Relaxed structures from a DFT study of interstitial Zn near the interface of amorphous Al2O3 on amorphous InGaZn4O7

They can include metastable forms and reference structures, such as a clean host or a free molecule. Learned potentials proposed many of the starting structures, and made any amorphous part.

A periodic cell (Al52Ga11In11O155Zn45, charge +2), relaxed in r2SCAN:
274
Lattice="11 0 0 0 11 0 0 0 25.5228" pbc="T T T"
O 2.185 0.314 0.013
Al 3.627 1.347 0.046
Zn 3.582 4.392 0.04
Zn 0.565 1.332 0.197
O 5.535 3.898 0.159
O 8.562 7.735 0.18
Zn 2.272 6.942 0.345
Al 10.69 4.577 0.355
Zn 10.524 7.891 0.422
Zn 5.097 8.628 0.377
Ga 6.651 0.492 0.513
In 7.553 5.803 0.639
O 7.008 9.72 0.591
O 3.214 8.822 0.786
Zn 8.618 2.312 1.409
O 2.996 5.591 1.444
O 6.021 7.185 1.436
O 3.965 1.867 1.708
O 10.423 1.562 1.828
O 6.879 1.358 2.124
O 7.763 3.996 2.058
O 10.851 4.473 2.148
O 0.867 7.601 2.099
In 7.744 8.441 2.129
In 5.712 3.193 2.255
Zn 4.463 6.516 2.38
Zn 1.353 5.704 2.575
O 8.732 6.618 2.616
Zn 2.367 8.875 2.61
Zn 10.673 10.895 2.76
Ga 3.057 0.95 3.04
O 9.53 9.356 2.986
O 1.664 10.674 3.02
Zn 0.326 2.78 3.168
O 4.878 4.873 3.319
Zn 10.465 7.653 3.506
In 8.934 4.814 3.649
O 3.792 7.893 3.637
O 6.948 9.554 3.686
Zn 6.298 0.604 3.843
O 2.151 2.407 3.821
O 4.383 10.967 3.849
O 5.478 2.5 4.362
O 1.932 5.46 4.457
Zn 5.261 8.93 4.458
In 3.422 3.844 4.625
Ga 8.65 9.999 4.629
O 10.192 3.374 4.715
O 10.285 0.159 4.793
Zn 5.743 5.737 4.832
O 0.948 8.397 4.854
Zn 1.085 10.363 5.022
O 9.934 6.336 5.109
Zn 2.617 7.282 5.092
O 7.559 5.002 5.298
O 7.662 0.432 5.36
O 6.342 7.355 5.624
Zn 4.255 0.457 5.728
In 0.362 4.831 5.765
Zn 9.422 1.562 5.908
Ga 8.13 6.865 5.938
O 8.902 8.661 5.901
In 6.424 3.203 6.136
O 4.612 4.662 6.083
O 2.385 0.183 6.205
O 5.042 9.699 6.245
In 10.789 7.995 6.575
O 1.783 3.56 6.684
O 3.257 7.664 6.881
Zn 6.636 10.744 6.876
O 5.385 1.416 7.034
Zn 1.476 1.632 6.994
O 8.198 2.488 7.135
Zn 5.297 8.053 7.254
Zn 2.785 9.561 7.43
O 0.53 6.177 7.462
O 10.678 1.429 7.612
O 0.812 9.317 7.732
O 8.589 6.832 7.826
Zn 4.59 5.064 7.968
O 6.147 3.941 8.172
Zn 2.274 6.798 8.277
Zn 4.188 1.206 8.54
Zn 9.686 2.865 8.522
Ga 1.922 3.817 8.534
O 6.784 9.664 8.461
Zn 7.232 5.489 8.637
O 5.6 6.677 8.627
Zn 0.039 10.806 8.647
Zn 6.96 2.268 8.72
O 2.525 2.112 8.915
Zn 10.19 5.738 8.933
O 3.782 10.328 8.926
O 3.07 5.09 9.174
In 8.267 8.447 9.206
O 8.716 4.496 9.349
O 0.314 3.991 9.389
O 9.472 10.098 9.731
O 5.669 1.371 9.929
O 2.498 7.633 9.963
Zn 5.655 10.292 9.95
O 8.533 2.027 10.05
O 10.411 7.131 10.289
O 1.131 10.963 10.296
Zn 5.238 7.122 10.45
In 2.861 9.598 10.721
Ga 8.512 0.352 10.756
O 7.367 7.458 10.846
In 2.129 1.679 10.987
Ga 8.379 3.671 11.068
Ga 1.086 7.247 11.052
O 4.856 8.893 11.115
O 6.56 3.9 11.318
Zn 0.334 4.38 11.337
Zn 3.404 5.065 11.303
Ga 5.391 2.446 11.389
Zn 10.785 9.97 11.384
O 7.145 10.425 11.531
O 3.691 3.155 11.561
O 3.469 0.306 11.848
O 9.542 4.928 11.84
Zn 9.025 6.98 11.801
O 1.218 8.805 12.021
O 0.684 2.656 12.145
O 1.619 5.729 12.057
O 9.679 0.405 12.235
O 4.864 6.096 12.162
Zn 6.43 8.685 12.227
Zn 6.553 5.281 12.716
O 9.499 8.699 12.696
O 8.418 2.645 12.868
O 5.625 1.63 13.149
Ga 10.159 2.041 13.148
Zn 8.409 10.171 13.201
Al 4.108 0.529 13.445
O 8.01 6.273 13.609
Zn 0.127 8.578 13.693
Zn 9.62 5.241 13.797
O 2.861 7.484 13.911
Zn 4.305 3.263 14.03
Al 1.842 6.018 13.994
Ga 7.095 2.447 14.121
Zn 1.573 2.638 14.135
Zn 4.657 6.817 14.065
O 6.203 8.185 14.141
O 2.705 4.426 14.183
O 0.115 6.657 14.199
O 3.207 1.665 14.345
O 6.189 4.101 14.319
O 0.188 1.209 14.37
O 10.498 3.7 14.389
O 4.218 9.988 14.355
O 7.234 10.553 14.632
O 1.254 9.655 14.845
Al 2.851 8.926 14.918
Al 7.608 7.326 14.998
Al 5.76 9.748 15.266
Al 0.348 0.006 15.559
O 7.772 1.873 15.755
O 4.348 5.782 15.825
O 1.724 5.953 15.926
O 9.09 7.798 15.863
O 9.685 10.414 15.934
Al 8.091 0.173 16.033
Al 0.103 6.728 16.036
Al 10.752 3.764 16.115
Al 2.896 4.453 16.084
Al 5.918 4.756 16.063
O 1.486 3.227 16.218
O 4.604 3.311 16.152
O 6.789 6.377 16.201
O 5.359 0.168 16.54
O 10.084 5.395 16.581
O 3.201 8.37 16.561
O 6.412 8.899 16.685
O 7.412 4.155 16.968
Al 9.746 8.975 16.988
O 0.867 0.536 17.068
Al 4.844 1.805 17.082
O 0.348 8.2 17.05
O 9.839 2.849 17.24
Al 3.529 6.533 17.378
Al 1.621 1.984 17.513
Al 7.96 2.527 17.541
Al 8.572 5.34 17.573
O 7.732 0.024 17.761
O 3.089 4.774 17.84
Al 6.44 7.456 17.793
Al 1.931 8.654 17.83
O 3.293 1.528 17.902
Al 6.078 10.254 17.999
O 6.165 2.346 18.186
O 5.057 6.488 18.359
O 7.801 6.599 18.55
O 2.451 7.203 18.616
O 9.481 9.436 18.673
O 2.241 10.047 18.816
O 1.111 2.969 18.877
O 5.931 8.796 19.048
O 8.783 1.909 19.111
Al 10.211 3.064 19.109
O 9.187 4.569 19.109
Al 3.344 0.358 19.247
O 5.102 0.14 19.33
Al 8.953 0.148 19.273
Al 2.528 4.215 19.418
Al 5.746 3.099 19.715
O 6.472 4.692 20.039
O 1.158 5.29 20.05
O 3.94 3.125 20.051
Al 5.209 5.931 20.052
O 0.741 8.412 20.112
Al 10.011 8.505 20.069
Al 8.194 5.618 20.169
O 10.68 0.254 20.255
Al 2.04 6.963 20.329
Al 1.194 10.145 20.413
O 9.336 6.997 20.466
O 3.582 5.594 20.601
Al 5.03 8.65 20.575
O 7.751 10.793 20.564
O 2.449 0.435 20.778
Al 6.109 0.358 20.898
O 10.572 3.015 20.93
O 3.3 8.348 20.973
O 5.883 2.082 21.142
O 5.862 7.161 21.163
Al 0.612 4.348 21.413
Al 10.755 1.42 21.68
O 9.538 9.189 21.65
O 5.293 9.984 21.666
Al 4.209 2.655 21.828
O 2.233 3.74 22.044
O 8.39 5.54 22.031
O 1.84 6.631 22.131
Al 9.037 7.291 22.196
Al 8.406 10.473 22.236
O 0.961 10.066 22.348
O 9.239 1.121 22.521
Al 3.305 5.343 22.501
Al 2.357 0.32 22.578
Al 2.972 8.079 22.748
O 3.96 1.157 22.762
O 4.725 4.097 22.791
O 1.074 1.613 22.946
O 6.834 0.329 22.981
O 10.818 4.791 22.956
O 7.637 7.942 22.997
O 4.217 6.842 23.142
Al 5.98 7.223 23.073
Al 8.981 4.564 23.339
O 10.444 7.485 23.281
O 7.566 3.376 23.391
Al 10.623 9.308 23.374
Al 5.068 10.568 23.394
O 3.259 9.851 23.496
Al 7.904 1.657 23.55
Al 0.829 6.348 23.655
Al 1.656 3.265 23.781
O 8.966 9.941 23.903
Al 6.049 4.215 23.978
O 2.296 5.094 24.085
O 5.763 8.868 24.098
O 6.534 5.882 24.196
O 1.942 7.864 24.224
Al 7.704 8.879 24.561
O 3.035 2.737 24.762
Al 2.127 9.567 25.021
O 5.055 0.411 25.088
O 0.409 3.161 25.117
O 9.086 4.729 25.123
O 0.302 9.537 25.09
O 8.019 1.47 25.277
O 0.358 6.139 25.43

A periodic cell (Al52Ga11In11O155Zn45, charge +2), relaxed in r2SCAN:
274
Lattice="11 0 0 0 11 0 0 0 25.5228" pbc="T T T"
O 2.193 0.331 0.004
Al 3.635 1.365 0.04
Zn 3.571 4.385 0.053
Zn 0.567 1.336 0.199
O 5.514 3.869 0.17
O 8.581 7.766 0.194
Al 10.696 4.579 0.358
Zn 2.285 6.95 0.35
Zn 10.538 7.901 0.447
Zn 5.105 8.646 0.39
Ga 6.66 0.508 0.519
O 7.022 9.739 0.595
In 7.581 5.829 0.668
O 3.22 8.836 0.794
Zn 8.625 2.323 1.415
O 2.998 5.596 1.447
O 6.021 7.205 1.444
O 3.955 1.886 1.703
O 10.425 1.563 1.829
O 6.883 1.368 2.131
O 7.761 3.994 2.061
O 0.868 7.603 2.106
In 7.746 8.454 2.136
O 10.851 4.47 2.151
In 5.71 3.195 2.265
Zn 4.47 6.517 2.379
Zn 1.353 5.703 2.572
O 8.707 6.606 2.592
Zn 2.366 8.88 2.612
Zn 10.665 10.892 2.755
Ga 3.049 0.952 3.023
O 9.532 9.348 2.996
O 1.656 10.677 3.01
Zn 0.327 2.775 3.172
O 4.877 4.873 3.322
Zn 10.475 7.656 3.52
In 8.939 4.812 3.642
O 3.788 7.894 3.629
O 6.949 9.569 3.688
Zn 6.309 0.607 3.842
O 2.15 2.406 3.82
O 4.387 10.97 3.815
O 5.47 2.494 4.38
O 1.936 5.453 4.449
Zn 5.244 8.954 4.435
In 3.425 3.84 4.628
Ga 8.652 9.997 4.641
O 10.19 3.366 4.718
O 10.279 0.164 4.787
Zn 5.737 5.752 4.83
O 0.945 8.402 4.855
Zn 1.08 10.366 5.017
O 9.941 6.33 5.068
Zn 2.609 7.275 5.077
O 7.556 5.003 5.278
O 7.657 0.424 5.373
O 6.353 7.377 5.59
Zn 4.266 0.526 5.68
In 0.366 4.83 5.755
Zn 9.409 1.572 5.896
Ga 8.134 6.848 5.92
O 8.912 8.655 5.902
O 4.626 4.654 6.081
O 2.398 0.212 6.165
In 6.43 3.234 6.155
O 4.982 9.728 6.218
In 10.797 7.992 6.586
O 1.801 3.564 6.67
O 3.247 7.659 6.857
Zn 6.599 10.753 6.873
O 5.38 1.436 7.034
Zn 1.471 1.641 6.958
O 8.185 2.477 7.139
Zn 5.3 8.079 7.215
Zn 2.838 9.575 7.341
O 0.542 6.167 7.442
O 10.676 1.444 7.584
O 0.85 9.335 7.703
O 8.633 6.795 7.77
Zn 4.603 5.067 7.96
O 6.183 3.993 8.209
Zn 2.29 6.794 8.265
O 6.705 9.601 8.418
Zn 4.193 1.198 8.535
Zn 9.681 2.854 8.517
Ga 1.933 3.805 8.524
O 5.537 6.697 8.549
Zn 0.03 10.814 8.591
Zn 6.956 2.307 8.735
Zn 7.245 5.562 8.792
O 2.52 2.09 8.899
Zn 10.192 5.724 8.912
O 3.781 10.314 8.912
In 8.239 8.414 9.114
O 3.08 5.071 9.171
O 8.746 4.447 9.348
O 0.327 3.977 9.375
O 9.42 10.079 9.611
O 5.655 1.396 9.925
O 2.433 7.57 9.977
Zn 5.623 10.254 9.972
O 8.525 2.01 10.08
O 10.405 7.117 10.262
O 1.054 10.96 10.282
Zn 5.414 7.145 10.392
O 7.429 7.039 10.489
In 2.729 9.578 10.607
Ga 8.413 0.29 10.66
In 2.131 1.654 10.958
Ga 8.381 3.674 11.068
Ga 1.044 7.181 11.093
O 4.721 8.816 11.068
Zn 0.283 4.316 11.32
Zn 3.37 5.098 11.251
Zn 10.661 9.83 11.254
Ga 5.365 2.464 11.382
O 6.57 3.886 11.392
O 7.055 10.331 11.373
O 3.664 3.171 11.549
Zn 8.948 6.936 11.732
O 3.469 0.248 11.786
O 9.52 4.932 11.855
O 1.158 8.793 11.978
O 0.611 2.555 12.078
O 1.548 5.642 12.077
O 9.542 0.233 12.167
O 4.847 6.152 12.196
O 9.392 8.639 12.592
Zn 5.329 8.489 12.728
Zn 6.54 5.305 12.752
Ga 10.131 1.769 12.937
O 8.532 2.715 12.964
Zn 8.057 9.919 13.034
O 5.605 1.63 13.161
Al 4.06 0.501 13.397
Zn 0.033 8.674 13.629
O 7.984 6.242 13.671
Zn 9.593 5.198 13.808
O 2.634 7.344 13.993
Ga 7.123 2.446 14.119
Zn 4.302 3.17 14.071
Al 1.501 5.788 14.054
Zn 4.204 6.266 14.081
O 3.102 1.645 14.227
Zn 1.478 2.663 14.156
O 2.909 4.564 14.248
O 10.988 6.829 14.201
O 6.187 4.09 14.349
O 0.15 4.24 14.34
O 6.166 8.173 14.315
O 4.196 9.907 14.274
O 0.007 1.365 14.436
O 7.172 10.54 14.626
O 1.23 9.745 14.75
Al 2.751 8.848 14.89
Al 7.589 7.313 15.047
Al 5.714 9.731 15.341
Al 0.329 0.075 15.526
O 7.825 1.872 15.751
O 9.05 7.919 15.883
O 9.691 10.479 15.935
Al 8.071 0.159 15.999
O 1.398 5.733 16.012
O 4.368 5.785 15.978
Al 10.902 6.889 15.994
Al 5.955 4.744 16.095
O 1.674 3.179 16.215
O 4.635 3.287 16.19
Al 0.101 4.179 16.173
Al 3.004 4.414 16.17
O 6.868 6.356 16.32
O 9.902 5.555 16.512
O 3.148 8.352 16.542
O 5.341 0.162 16.552
O 6.33 8.886 16.768
O 0.922 0.523 17.035
O 7.417 4.138 16.964
O 0.333 8.288 17.032
Al 9.734 9.079 17.013
O 10.065 3.095 17.13
Al 4.898 1.797 17.155
Al 8.126 2.593 17.447
Al 1.659 1.971 17.512
Al 3.585 6.556 17.504
Al 8.482 5.411 17.555
O 7.749 10.944 17.736
Al 1.914 8.681 17.828
O 3.329 1.524 17.936
O 3.119 4.812 17.908
Al 6.458 7.494 17.897
Al 6.094 10.253 18.04
O 6.25 2.33 18.21
O 5.079 6.54 18.472
O 7.802 6.634 18.648
O 2.445 7.243 18.641
O 9.512 9.443 18.714
O 2.247 10.056 18.833
O 8.974 1.88 18.894
O 1.19 2.98 18.881
Al 10.308 3.142 19.019
O 9.161 4.567 19.07
O 5.994 8.829 19.142
Al 8.998 0.151 19.248
O 5.121 0.16 19.346
Al 3.359 0.354 19.272
Al 2.563 4.218 19.483
Al 5.799 3.095 19.721
O 1.164 5.312 20.048
O 3.99 3.131 20.077
O 6.499 4.69 20.07
Al 5.236 5.919 20.139
O 0.757 8.426 20.144
Al 10.03 8.488 20.092
Al 8.234 5.61 20.19
O 10.702 0.264 20.279
Al 2.037 6.984 20.353
Al 1.202 10.156 20.44
O 9.423 6.954 20.505
O 3.59 5.594 20.634
Al 5.052 8.644 20.629
O 7.796 10.88 20.555
O 2.468 0.431 20.8
Al 6.137 0.366 20.91
O 10.576 3.052 20.879
O 3.319 8.349 21
O 5.932 2.091 21.162
O 5.874 7.159 21.231
Al 0.596 4.385 21.413
O 9.517 9.185 21.648
Al 10.764 1.468 21.657
O 5.317 9.999 21.683
Al 4.274 2.653 21.843
O 2.213 3.776 22.036
O 8.375 5.551 22.051
O 1.84 6.644 22.149
Al 9.045 7.298 22.218
Al 8.443 10.515 22.23
O 0.973 10.065 22.375
O 9.259 1.166 22.525
Al 3.299 5.348 22.525
Al 2.368 0.333 22.595
O 3.982 1.163 22.769
O 4.732 4.106 22.81
Al 2.979 8.086 22.773
O 1.081 1.633 22.927
O 6.861 0.338 22.986
O 10.802 4.805 22.961
O 7.652 7.929 23.043
Al 5.987 7.225 23.125
O 4.217 6.843 23.182
O 10.45 7.503 23.302
O 7.563 3.388 23.412
Al 8.97 4.579 23.358
Al 10.639 9.32 23.402
Al 5.083 10.576 23.407
O 3.273 9.861 23.509
Al 7.918 1.674 23.561
Al 0.827 6.358 23.671
Al 1.651 3.274 23.771
O 8.986 9.967 23.9
Al 6.047 4.218 24.012
O 2.288 5.099 24.097
O 5.771 8.882 24.111
O 6.534 5.881 24.244
O 1.941 7.878 24.24
Al 7.727 8.904 24.571
O 3.032 2.743 24.746
Al 2.135 9.581 25.033
O 5.066 0.427 25.093
O 0.408 3.163 25.113
O 9.089 4.739 25.138
O 0.31 9.554 25.117
O 8.033 1.478 25.286
O 0.361 6.144 25.443

A periodic cell (Al52Ga11In11O155Zn45, charge +2), relaxed in r2SCAN:
274
Lattice="11 0 0 0 11 0 0 0 25.5228" pbc="T T T"
Al 3.627 1.359 0.013
Zn 3.544 4.379 0.044
Zn 0.555 1.337 0.166
O 5.503 3.893 0.179
O 8.561 7.742 0.178
Al 10.678 4.569 0.355
Zn 2.241 6.978 0.407
Zn 10.51 7.892 0.446
Zn 5.093 8.648 0.403
Ga 6.649 0.495 0.523
O 7.008 9.726 0.59
In 7.562 5.812 0.679
O 3.213 8.85 0.799
Zn 8.616 2.318 1.406
O 2.985 5.583 1.435
O 6.012 7.194 1.435
O 3.935 1.89 1.677
O 10.421 1.557 1.799
O 6.873 1.367 2.127
O 7.749 3.978 2.066
O 10.839 4.454 2.149
O 0.885 7.588 2.09
In 7.741 8.439 2.121
In 5.696 3.185 2.258
Zn 4.462 6.5 2.361
Zn 1.345 5.677 2.566
O 8.696 6.592 2.572
Zn 2.375 8.882 2.621
Zn 10.689 10.874 2.701
O 9.544 9.34 2.931
Ga 3.054 0.949 3.011
O 1.665 10.677 2.983
Zn 0.323 2.748 3.153
O 4.874 4.862 3.307
Zn 10.479 7.655 3.495
In 8.942 4.801 3.628
O 3.809 7.894 3.603
O 6.959 9.581 3.651
Zn 6.31 0.597 3.83
O 2.145 2.396 3.808
O 4.392 10.964 3.79
O 5.44 2.484 4.381
O 1.954 5.452 4.428
Zn 5.261 8.953 4.418
In 3.429 3.826 4.625
Ga 8.667 10.013 4.574
O 10.301 0.164 4.727
O 10.196 3.348 4.709
Zn 5.738 5.764 4.799
O 0.956 8.396 4.808
O 9.952 6.313 5.021
Zn 2.622 7.278 5.041
Zn 1.092 10.353 5.008
O 7.681 0.432 5.335
O 7.558 5.007 5.258
O 6.363 7.389 5.542
Zn 4.311 0.539 5.664
In 0.378 4.828 5.712
Zn 9.412 1.564 5.837
O 8.936 8.653 5.797
Ga 8.142 6.87 5.868
O 2.441 0.213 6.128
In 6.431 3.256 6.133
O 4.639 4.669 6.057
O 5.058 9.765 6.187
In 10.795 8.011 6.541
O 1.845 3.536 6.585
Zn 1.437 1.635 6.808
O 3.291 7.712 6.788
Zn 6.659 10.763 6.874
O 5.414 1.45 7.04
O 8.183 2.459 7.096
Zn 5.355 8.137 7.201
O 0.578 6.188 7.367
Zn 2.839 9.588 7.353
O 10.693 1.424 7.516
O 0.839 9.405 7.593
O 8.672 6.866 7.704
Zn 4.65 5.107 7.927
O 6.213 4.017 8.193
Zn 2.345 6.802 8.16
Zn 9.675 2.848 8.408
Ga 1.968 3.779 8.433
O 6.766 9.589 8.408
Zn 4.199 1.175 8.525
O 5.552 6.748 8.517
Zn 0.078 10.838 8.604
Zn 6.936 2.275 8.666
Zn 7.246 5.648 8.727
Zn 10.186 5.779 8.773
O 3.823 10.303 8.903
O 2.576 2.128 8.955
O 3.071 5.093 9.054
O 0.3 3.938 9.169
O 8.762 4.507 9.198
In 8.343 8.454 9.159
O 9.495 10.136 9.629
O 2.394 7.686 9.818
O 5.673 1.398 9.895
O 8.548 2.065 10.049
Zn 5.665 10.212 10.002
O 10.314 7.161 10.153
O 1.1 10.979 10.295
O 7.486 7.037 10.445
Zn 5.495 7.273 10.366
In 2.795 9.609 10.646
Ga 8.482 0.344 10.683
Ga 8.354 3.783 10.864
Ga 0.993 7.245 10.88
In 2.12 1.7 10.981
Zn 0.218 4.238 11.061
Zn 3.423 5.195 11.069
O 4.729 8.86 11.177
Ga 5.431 2.491 11.322
Zn 10.702 9.895 11.332
O 7.135 10.339 11.3
O 6.611 3.917 11.362
O 3.755 3.28 11.612
O 1.516 5.6 11.653
O 3.45 0.343 11.803
O 9.537 4.878 11.797
Zn 8.941 6.918 11.776
O 1.165 8.736 11.948
O 4.855 6.174 11.962
O 9.616 0.321 12.15
O 0.629 2.64 12.151
O 9.396 8.627 12.627
Zn 6.397 5.338 12.739
Zn 4.857 8.002 12.904
Ga 10.1 1.826 12.988
Zn 7.788 9.674 13.009
O 5.664 1.639 13.054
O 8.519 2.792 13.181
Al 4.133 0.677 13.363
Zn 1.022 5.356 13.507
O 7.952 6.167 13.635
Zn 0.057 8.607 13.635
Zn 4.195 3.504 13.675
Zn 9.142 4.67 13.745
O 3.241 7.742 13.99
O 6.404 8.416 14.073
O 3.196 1.89 14.166
Ga 7.02 2.344 14.189
Zn 1.456 2.561 14.245
O 6.089 4.064 14.312
O 2.783 4.713 14.336
O 4.275 10.192 14.308
O 0.381 6.906 14.408
O 10.937 1.405 14.521
O 10.833 4.106 14.462
O 1.226 9.876 14.618
O 7.211 10.762 14.591
Al 2.847 9.242 14.883
Al 3.068 6.366 14.989
Al 7.556 7.328 14.976
Al 5.797 9.846 15.249
Al 0.268 0.047 15.536
O 7.744 1.922 15.865
O 8.956 7.819 15.946
Al 8.083 0.209 16.046
Al 5.954 4.759 16.046
O 9.662 10.43 15.973
O 4.276 5.689 16.105
O 6.625 6.434 16.149
Al 0.292 6.829 16.148
Al 10.884 3.934 16.215
O 1.57 3.223 16.303
O 4.679 3.263 16.261
Al 3.11 4.166 16.35
O 1.95 6.153 16.363
O 3.118 8.746 16.506
O 5.371 0.213 16.581
O 6.314 8.922 16.684
O 10.259 5.535 16.759
O 7.511 4.266 16.91
O 0.94 0.529 17.001
Al 9.69 8.986 17.01
O 0.353 8.342 17.077
Al 4.92 1.792 17.221
O 9.904 2.977 17.236
Al 8.02 2.64 17.538
Al 1.62 1.945 17.615
Al 8.671 5.42 17.616
Al 3.424 6.273 17.715
Al 6.363 7.442 17.764
Al 1.969 8.785 17.815
O 7.724 10.95 17.777
O 3.316 1.555 17.982
Al 6.061 10.226 17.997
O 3.097 4.565 18.102
O 6.254 2.427 18.255
O 5.034 6.446 18.473
O 7.76 6.614 18.545
O 2.468 7.334 18.684
O 9.499 9.447 18.71
O 2.217 10.116 18.904
O 8.843 1.894 19.038
O 1.092 2.893 18.995
Al 10.221 3.081 19.145
O 9.159 4.574 19.148
O 5.874 8.785 19.058
Al 8.945 0.138 19.258
O 5.136 0.189 19.345
Al 3.365 0.388 19.337
Al 2.531 4.113 19.735
Al 5.809 3.092 19.802
O 6.491 4.692 20.127
O 1.121 5.343 20.057
Al 10.008 8.525 20.102
O 4.006 3.026 20.203
Al 8.168 5.644 20.194
Al 5.22 5.91 20.152
O 0.729 8.445 20.205
O 10.69 0.286 20.299
Al 1.972 7.031 20.374
O 9.328 7.01 20.477
Al 1.188 10.183 20.482
Al 5.017 8.631 20.599
O 7.787 10.797 20.584
O 3.588 5.537 20.659
Al 6.148 0.324 20.906
O 2.476 0.445 20.865
O 10.493 3.074 20.977
O 3.301 8.331 21.022
O 6.012 2.055 21.216
O 5.864 7.164 21.215
Al 0.491 4.455 21.43
Al 10.743 1.468 21.698
O 9.538 9.194 21.683
O 5.299 9.978 21.67
Al 4.383 2.573 21.925
O 2.122 3.819 21.962
O 8.368 5.572 22.051
O 1.823 6.645 22.16
Al 9.035 7.315 22.219
Al 8.43 10.487 22.266
O 0.957 10.091 22.417
O 9.237 1.143 22.549
Al 3.273 5.332 22.522
Al 2.36 0.326 22.648
O 4.006 1.118 22.83
O 4.712 4.074 22.839
Al 2.981 8.062 22.792
O 1.078 1.646 22.944
O 6.848 0.298 23.015
O 10.756 4.848 22.994
O 7.633 7.96 23.019
Al 5.98 7.223 23.115
O 4.215 6.81 23.177
O 10.439 7.504 23.311
O 7.537 3.387 23.411
Al 8.931 4.596 23.371
Al 10.627 9.319 23.42
Al 5.08 10.536 23.416
O 3.27 9.826 23.514
Al 7.889 1.667 23.56
Al 1.633 3.279 23.748
Al 0.815 6.36 23.69
O 8.981 9.956 23.935
Al 6.036 4.227 24.028
O 2.262 5.072 24.073
O 5.751 8.856 24.115
O 6.55 5.883 24.224
O 1.939 7.854 24.258
Al 7.71 8.893 24.575
O 3.027 2.741 24.715
Al 2.126 9.566 25.032
O 5.053 0.393 25.111
O 0.4 3.168 25.1
O 0.305 9.535 25.136
O 9.063 4.718 25.153
O 8.006 1.481 25.283
O 2.179 0.333 25.459
O 0.344 6.135 25.453
